First-principles data

1. Ti$_{2}$ZnAl (space group No. 123), neutral interstitial C, 32-atom cell, chemical potentials of the pure elements: OFR2 (remark: doubtful: it includes the strain energy of another functional's geometry) ΔE$_{f}$ -0.83 eV
2. AgCuF6 (space group P312), neutral O interstitial, 24-atom cell, from the pure elements: GGA-PBEsol ΔE$_{f}$ 1.87 eV
3. Zr$_{5}$Ge$_{3}$O (space group No. 193), neutral vacant Zr site (17-fold site), 36-atom cell, chemical potentials of the pure elements: SevenNet-0 (machine-learned potential) ΔE$_{f}$ 2.30 eV
4. Ti$_{3}$FeAl$_{3}$Si$_{2}$ (space group No. 157), neutral vacant Si site, 27-atom cell, chemical potentials of the pure elements: MACE-MPA-0 (machine-learned potential) ΔE$_{f}$ 2.22 eV
5. Cu$_{2}$ZrSTe$_{2}$ (space group No. 2), neutral vacant Te site (4-fold site), 24-atom cell, chemical potentials of the pure elements: r2SCAN+D3(BJ) (remark: doubtful: it includes the strain energy of another functional's geometry) ΔE$_{f}$ 3.67 eV
6. Ca2In8Ga (space group P4/mmm), neutral C interstitial, 33-atom cell, from the pure elements: HSE (remark: doubtful: it includes the strain energy of another functional's geometry) ΔE$_{f}$ 2.63 eV
7. Pb$_{2}$SnS$_{2}$Se (space group No. 6), neutral vacant Se site (next to 4 Pb and 2 Sn), 24-atom cell, chemical potentials of the pure elements: GGA-PBEsol ΔE$_{f}$ 1.97 eV
8. Sn$_{3}$Pt$_{2}$S$_{8}$Se$_{2}$ (space group No. 156), neutral vacant S site (site 4 of 8), 60-atom cell, chemical potentials of the pure elements: r2SCAN+rVV10 (remark: doubtful: it includes the strain energy of another functional's geometry) ΔE$_{f}$ 2.46 eV
9. ZrCo$_{2}$Zn (space group No. 225), neutral vacant Zr site, 32-atom cell, chemical potentials of the pure elements: r²SCAN ΔE$_{f}$ 4.56 eV
10. In7GaTe8 (space group C2), neutral In vacancy (site 4 of 5), 32-atom cell, from the pure elements: MACE-MPA-0 (machine-learned potential) ΔE$_{f}$ 0.29 eV
11. Cd$_{5}$Hg$_{2}$Se$_{7}$ (space group No. 1), neutral Hg antisite on the Cd site (site 3 of 5), 28-atom cell, chemical potentials of the pure elements: r2SCAN+D3(BJ)-ATM ΔE$_{f}$ 1.01 eV
12. Ta$_{6}$CoSn$_{2}$ (space group No. 157), neutral Ta antisite on the Sn site, 27-atom cell, chemical potentials of the pure elements: DFT-LDA (remark: doubtful: it includes the strain energy of another functional's geometry) ΔE$_{f}$ 1.29 eV